- Ge4Ni7PdSi4 [Pm], neutral Ni-site vacancy (V_Ni) (site 1 of 5), 32-atom cell: DFT-PBEsol DOS within ~0.4 eV of E_F 0.306 states/eV per atom
- BiNaY [I4/mmm], substitutional Mg on the Bi site (Mg_Bi), 25% Mg: revPBE DOS within ~0.4 eV of E_F 0.656 states/eV per atom
- Al6Co2IrNi3 [I4/mmm]: DFT-PBE DOS within ~0.4 eV of E_F 0.504 states/eV per atom, spin polarisation in the vicinity of the Fermi level -8.25 %, highest spin magnetic moment among all atomic sites 0.472 μ_B
- Au4Al [R-3m], Ge substituting for Al, 1 in 7: DFT-PBEsol DOS within ~0.4 eV of E_F 0.303 states/eV per atom
- NbSi3C4 [P3m1], V substituting for Nb, 1 in 4: DFT-PBEsol DOS within ~0.4 eV of E_F 0.233 states/eV per atom, spin polarisation in the vicinity of the Fermi level -2.01 %, net spin magnetic moment per cell 1.396 μ_B, highest spin magnetic moment among all atomic sites 0.463 μ_B
- ordered Si0.5Ge0.375Sn0.125 [P3m1], neutral Sn-site vacancy (V_Sn), 32-atom cell: DFT-PBE DOS within ~0.4 eV of E_F 0.219 states/eV per atom
- CsCl-type LiPd [Pm-3m], Pt substituting for Pd, 1 in 16: LDA (VWN) DOS within ~0.4 eV of E_F 0.338 states/eV per atom
- NW [P6_3mc], (10-10) surface plane, 10.1 Å film: rev-vdW-DF2 DOS within ~0.4 eV of E_F 0.618 states/eV per atom
- Mg2Sc [P6_3/mmc]: DFT (LDA) DOS within ~0.4 eV of E_F 1.091 states/eV per atom
- CoCu [R-3m]: DFT-PBEsol DOS within ~0.4 eV of E_F 0.986 states/eV per atom, spin polarisation in the vicinity of the Fermi level -64.38 %, highest spin magnetic moment among all atomic sites 1.559 μ_B
- ZrCuSiP [P4/nmm], neutral H interstitial, 32-atom cell: DFT-PBE DOS within ~0.4 eV of E_F 0.198 states/eV per atom
- GaHg2Pb2Pt [R-3m], substitutional Ir on the Pt site (Ir_Pt), 1 in 4: r2SCAN+rVV10 DOS within ~0.4 eV of E_F 0.369 states/eV per atom